First-principles data

low-density amorphous InGaZnO₄ (5.24 g/cm³), Ga atom (bonded to 4 O; 3.74 Å from the defect) at an O vacancy holding two H (charge 0; as two H on metals; the missing O was bonded to 2 Ga and 1 Zn; nearest metals Ga at 1.9 Å, Zn at 2.1 Å, Ga at 2.2 Å, In at 3.4 Å and Ga at 3.7 Å) / LAK on r2SCAN geometries (remark: such values missed their lab check; a learned potential made the glass; the sign means little, as η is near 1) / ⁷¹Ga quadrupole coupling C_Q (eQV_zz/h) 15.3 MHz